## BAs:O (F-43m, [O] = 2.3×10²¹ cm⁻³, 6.25% of the As sublattice), ordered uncharged dopants of point symmetry mm2, r2SCAN-optimized lattice of the undoped material, spin-orbit effects ignored
DFT (r2SCAN) results
remark: not checked against measurements; the valence band edge is ill-defined
theoretical mean position of the lowest impurity band in the majority spin channel within the gap above E$_{VBM}$: 0.08 eV
theoretical E$_{min}$(IB, majority spin) − E$_{VBM}$ for the lowest in-gap impurity band: -0.12 eV
theoretical upper edge of the lowest majority-spin in-gap impurity band above the VBM: 0.22 eV
lowest in-gap impurity-band filling (majority spin): 100 %
O character of the lowest majority spin in-gap impurity band: 6 %
O-neighbor share of the lowest majority-spin in-gap impurity band: 45 %

## c-In$_2$O$_3$, aluminum incorporated on the indium sublattice paired with gallium incorporated on the indium sublattice, charge +1, spin 1/2, on the In site with 6 O at a mean 2.18 Å and the In site with 6 O at a mean 2.19 Å, about C1 symmetry, nucleus: O with 4 In at 2.12 to 2.27 Å, 2.71 Å from the atom with the most spin
hybrid DFT (HSE06) results
principal component of A(¹⁷O) with the smallest absolute value: 2.27 MHz
intermediate-magnitude principal value of the ¹⁷O hyperfine tensor: 2.61 MHz
largest-magnitude principal value of the ¹⁷O hyperfine tensor: -29.2 MHz
core-polarisation term of the isotropic ¹⁷O HFCC: 8.91 MHz